{"formula": "hexagonal 4H-PbZrO3", "case": "stress-free, space group Cc", "xc": "r2SCAN+rVV10", "remark": "not checked against measurements; the 4H hexagonal cell's phonons weren't tested", "shortest lattice constant [Å]": 5.916, "middle lattice constant [Å]": 6.101, "longest lattice constant [Å]": 10.203, "volume per formula unit [Å³]": 80.51, "largest displacement from an ideal site [Å]": 1.28}
{"formula": "hexagonal 4H-PbHfO3", "case": "stress-free, space group Cc", "xc": "r2SCAN+rVV10", "remark": "not checked against measurements; the 4H hexagonal cell's phonons weren't tested", "shortest lattice constant [Å]": 5.871, "middle lattice constant [Å]": 6.063, "longest lattice constant [Å]": 10.101, "volume per formula unit [Å³]": 78.65, "largest displacement from an ideal site [Å]": 1.24}
{"formula": "anatase-type TiO2 containing 2 oxygen vacancies and 4 Ti-site La for every 8 formula units", "case": "lowest-energy arrangement identified, zero stress, space group P21/c", "xc": "r2SCAN+rVV10", "remark": "not checked against measurements; the anatase cell is probably only metastable; the anatase cell is partly reconstructed", "shortest lattice constant [Å]": 3.740, "middle lattice constant [Å]": 4.030, "longest lattice constant [Å]": 11.834, "volume per formula unit [Å³]": 44.16, "largest displacement from an ideal site [Å]": 1.62}
{"formula": "α-PbO2-structured TiO2 with 4 Sn replacing Ti for every 8 formula units", "case": "one special quasirandom structure, stress-free, space group P1", "xc": "r2SCAN+rVV10", "remark": "not checked against measurements; the α-PbO2-type cell's phonons weren't tested", "shortest lattice constant [Å]": 4.641, "middle lattice constant [Å]": 5.045, "longest lattice constant [Å]": 5.631, "volume per formula unit [Å³]": 32.96, "largest displacement from an ideal site [Å]": 0.13}
{"formula": "(Be, Ta) co-doped TiO2 in the α-PbO2 structure (1 Be and 2 Ta on Ti sites per 8 f.u.)", "case": "stress-free P1 structure, lowest-energy arrangement identified", "xc": "r2SCAN+rVV10", "remark": "not checked against measurements; the α-PbO2-type cell is partly reconstructed; the α-PbO2-type cell's phonons weren't tested", "shortest lattice constant [Å]": 4.581, "middle lattice constant [Å]": 4.888, "longest lattice constant [Å]": 5.593, "volume per formula unit [Å³]": 31.30, "largest displacement from an ideal site [Å]": 1.30}
{"formula": "anatase TiO2 with 7 Ge for Ti in 8 formula units", "case": "one quasi-random cell, stress-free, space group P-42m", "xc": "r2SCAN+rVV10", "remark": "not checked against measurements", "shortest lattice constant [Å]": 3.708, "middle lattice constant [Å]": 3.708, "longest lattice constant [Å]": 9.132, "volume per formula unit [Å³]": 31.39, "largest displacement from an ideal site [Å]": 0.06}
{"formula": "(Al, Sb) co-doped TiO2 in the α-PbO2 structure (1 Al and 1 Sb on Ti sites per 8 f.u.)", "case": "stress-free C2 structure, lowest-energy arrangement identified", "xc": "r2SCAN+rVV10", "remark": "not checked against measurements; the α-PbO2-type cell's phonons weren't tested", "shortest lattice constant [Å]": 4.516, "middle lattice constant [Å]": 4.899, "longest lattice constant [Å]": 5.489, "volume per formula unit [Å³]": 30.36, "largest displacement from an ideal site [Å]": 0.09}
{"formula": "wurtzite MgO with 6 Be for Mg in 16 formula units", "case": "stress-free P1 structure, lowest-energy arrangement identified", "xc": "r2SCAN+rVV10", "remark": "not checked against measurements; the wurtzite cell's phonons weren't tested", "shortest lattice constant [Å]": 3.106, "middle lattice constant [Å]": 3.214, "longest lattice constant [Å]": 4.405, "volume per formula unit [Å³]": 18.77, "largest displacement from an ideal site [Å]": 0.35}
{"formula": "Sc/Sb co-substituted anatase TiO2 with 4 Sc and 4 Sb on the Ti sublattice per 8 f.u.", "case": "lowest-energy arrangement identified, zero stress, space group I-4m2", "xc": "r2SCAN+rVV10", "remark": "not checked against measurements", "shortest lattice constant [Å]": 3.916, "middle lattice constant [Å]": 3.916, "longest lattice constant [Å]": 10.355, "volume per formula unit [Å³]": 39.71, "largest displacement from an ideal site [Å]": 0.20}
{"formula": "B-doped anatase TiO2 with 2 B substituting for Ti and 1 oxygen vacancy per 12 formula units", "case": "stress-free P1 structure, lowest-energy arrangement identified", "xc": "r2SCAN+rVV10", "remark": "not checked against measurements", "shortest lattice constant [Å]": 3.779, "middle lattice constant [Å]": 3.795, "longest lattice constant [Å]": 9.544, "volume per formula unit [Å³]": 34.20, "largest displacement from an ideal site [Å]": 1.17}
{"formula": "brookite-phase TiO2 with 2 aluminum substituted for titanium and 1 oxygen vacancy for every 16 formula units", "case": "stress-free P1 structure, lowest-energy arrangement identified", "xc": "r2SCAN+rVV10", "remark": "not checked against measurements; the brookite cell's phonons weren't tested", "shortest lattice constant [Å]": 5.110, "middle lattice constant [Å]": 5.428, "longest lattice constant [Å]": 9.130, "volume per formula unit [Å³]": 31.65, "largest displacement from an ideal site [Å]": 0.35}
{"formula": "α-PbO2-type TiO2 with 1 Sc for Ti and 1 Ta for Ti in 8 formula units", "case": "lowest arrangement found, stress-free, space group C2", "xc": "r2SCAN+rVV10", "remark": "not checked against measurements; the α-PbO2-type cell's phonons weren't tested", "shortest lattice constant [Å]": 4.598, "middle lattice constant [Å]": 4.946, "longest lattice constant [Å]": 5.542, "volume per formula unit [Å³]": 31.50, "largest displacement from an ideal site [Å]": 0.17}
{"formula": "α-PbO2-type TiO2 supercell (16 formula units) containing 2 Y on the Ti sublattice and 1 oxygen vacancy", "case": "stress-free P1 structure, lowest-energy arrangement identified", "xc": "r2SCAN+rVV10", "remark": "not checked against measurements; the α-PbO2-type cell is partly reconstructed; the α-PbO2-type cell's phonons weren't tested", "shortest lattice constant [Å]": 4.698, "middle lattice constant [Å]": 4.993, "longest lattice constant [Å]": 5.410, "volume per formula unit [Å³]": 31.66, "largest displacement from an ideal site [Å]": 0.99}
{"formula": "hexagonal 4H-CdZrO3", "case": "P1, zero stress", "xc": "r2SCAN+rVV10", "remark": "not checked against measurements; the 4H hexagonal cell's phonons weren't tested", "shortest lattice constant [Å]": 5.624, "middle lattice constant [Å]": 5.635, "longest lattice constant [Å]": 10.187, "volume per formula unit [Å³]": 70.22, "largest displacement from an ideal site [Å]": 3.44}
{"formula": "anatase TiO2 co-doped with 1 Sc substituting for Ti and 1 interstitial Li per 8 formula units", "case": "stress-free P1 structure, lowest-energy arrangement identified", "xc": "r2SCAN+rVV10", "remark": "not checked against measurements", "shortest lattice constant [Å]": 3.820, "middle lattice constant [Å]": 3.851, "longest lattice constant [Å]": 9.491, "volume per formula unit [Å³]": 34.91, "largest displacement from an ideal site [Å]": 0.40}
{"formula": "KTaO3 (defect pyrochlore)", "case": "stress-free, space group Fd-3m", "xc": "r2SCAN+rVV10", "remark": "not checked against measurements; the defect-pyrochlore cell's phonons weren't tested", "shortest lattice constant [Å]": 10.552, "middle lattice constant [Å]": 10.552, "longest lattice constant [Å]": 10.552, "volume per formula unit [Å³]": 73.44, "largest displacement from an ideal site [Å]": 0.01}